Computed values

DFT-r2SCAN gives Cu5Sb4Te5 (R3m) a density ρ of 6.17 g cm⁻³, an energy relative to competing phases of 25 meV atom⁻¹, a cohesive energy of 2.99 eV atom⁻¹ and a DOS at E_F of 0.27 per eV per atom.
DFT-r2SCAN gives ThRu2P2 (Pnma) a density ρ of 10.03 g cm⁻³, an energy relative to competing phases of -32 meV atom⁻¹ and a cohesive energy of 6.20 eV atom⁻¹.
DFT-r2SCAN gives trigonal NaLa₂NS₂ (#164) a density ρ of 4.61 g cm⁻³, an energy relative to competing phases of 125 meV atom⁻¹ and a cohesive energy of 5.12 eV atom⁻¹.
r2SCAN+U+rVV10 predicts that tetragonal NbVO₅ (#85) has a density ρ of 4.16 g cm⁻³ and an energy relative to competing phases of -18 meV atom⁻¹.
DFT-r2SCAN predicts that tetragonal Mg₂Ir₅ZnB₂ (#127) has a density ρ of 14.16 g cm⁻³, an energy relative to competing phases of -56 meV atom⁻¹, a cohesive energy of 5.78 eV atom⁻¹ and a DOS at E_F of 0.30 per eV per atom.
DFT-r2SCAN predicts that Fe4SnSb (P-62m) has a density ρ of 6.95 g cm⁻³, an energy relative to competing phases of 134 meV atom⁻¹, a cohesive energy of 3.95 eV atom⁻¹ and a DOS at E_F of 0.43 per eV per atom.
DFT (LDA) gives orthorhombic Pt₃Ge₂ (#62) a density ρ of 15.59 g cm⁻³, an energy relative to competing phases of -13 meV atom⁻¹ and a DOS at E_F of 0.31 per eV per atom.
r2SCAN+rVV10 predicts that cubic N2O4 (Im-3) has a density ρ of 2.09 g cm⁻³, an energy relative to competing phases of -65 meV atom⁻¹ and a cohesive energy of 3.73 eV atom⁻¹. Experimentally, it has a density of 1.979 g/cm³ (solid, 78 K).
DFT-r2SCAN predicts that orthorhombic Mo₄PdAu (#51) has a density ρ of 12.05 g cm⁻³, an energy relative to competing phases of 74 meV atom⁻¹, a cohesive energy of 4.97 eV atom⁻¹ and a DOS at E_F of 0.58 per eV per atom.
DFT-r2SCAN gives rhombohedral Li₂CaSn₂Te₄ (#166) a density ρ of 4.97 g cm⁻³ and a cohesive energy of 3.21 eV atom⁻¹.
DFT-r2SCAN gives Tl2TiF6 (R-3m) a density ρ of 6.18 g cm⁻³ and a cohesive energy of 4.55 eV atom⁻¹.
r2SCAN+rVV10 predicts that Zr2VW2ReO16 (P-1) has a density ρ of 6.22 g cm⁻³, an energy relative to competing phases of 19 meV atom⁻¹ and a cohesive energy of 6.57 eV atom⁻¹.
DFT-r2SCAN predicts that orthorhombic TaWMoAl (#47) has a density ρ of 12.74 g cm⁻³, an energy relative to competing phases of 46 meV atom⁻¹, a cohesive energy of 6.48 eV atom⁻¹ and a DOS at E_F of 0.36 per eV per atom.
DFT-r2SCAN predicts that triclinic Bi₇Ta₃O₁₈ (#1) has a density ρ of 9.28 g cm⁻³, an energy relative to competing phases of 3 meV atom⁻¹ and a cohesive energy of 5.27 eV atom⁻¹. Measurements on Bi7Ta3O18 (phase not stated) find a density of 9.395 g/cm³ (from XRD lattice parameters).
r2SCAN+U+rVV10 gives orthorhombic Cu₃ScO₆ (#65) a density ρ of 5.46 g cm⁻³ and an energy relative to competing phases of 119 meV atom⁻¹.
r2SCAN+rVV10 predicts that CdSnF6 (P42/n) has a density ρ of 4.63 g cm⁻³, an energy relative to competing phases of 15 meV atom⁻¹ and a cohesive energy of 3.93 eV atom⁻¹.
DFT-r2SCAN predicts that La3InO6 (R3) has a density ρ of 6.44 g cm⁻³ and a cohesive energy of 6.27 eV atom⁻¹.
DFT-r2SCAN predicts that tetragonal Mn₂InN (#129) has a density ρ of 6.91 g cm⁻³, an energy relative to competing phases of 71 meV atom⁻¹, a cohesive energy of 3.73 eV atom⁻¹ and a DOS at E_F of 0.52 per eV per atom.
DFT-r2SCAN gives orthorhombic Pb₂ScHf₃N₃ (#25) a density ρ of 11.37 g cm⁻³, a cohesive energy of 6.05 eV atom⁻¹ and a DOS at E_F of 0.391 per eV per atom.
DFT-r2SCAN predicts that monoclinic BaTi₉C₆O₆ (#12) has a density ρ of 4.57 g cm⁻³, an energy relative to competing phases of 25 meV atom⁻¹, a cohesive energy of 6.90 eV atom⁻¹ and a DOS at E_F of 0.14 per eV per atom.
r2SCAN+U gives trigonal Ba₂NdFe₃O₉ (#165) a density ρ of 6.65 g cm⁻³.
r2SCAN+rVV10 predicts that triclinic NbMo₃O₈ (#1) has a density ρ of 6.34 g cm⁻³, an energy relative to competing phases of 27 meV atom⁻¹, a cohesive energy of 6.28 eV atom⁻¹ and a DOS at E_F of 0.19 per eV per atom.
DFT-r2SCAN gives cubic ThPaO₄ (#227) a density ρ of 10.28 g cm⁻³, an energy relative to competing phases of 10 meV atom⁻¹ and a cohesive energy of 7.95 eV atom⁻¹.
DFT-r2SCAN gives trigonal CeIn₅(BO₃)₆ (#147) a density ρ of 5.38 g cm⁻³, an energy relative to competing phases of 7 meV atom⁻¹ and a cohesive energy of 5.92 eV atom⁻¹.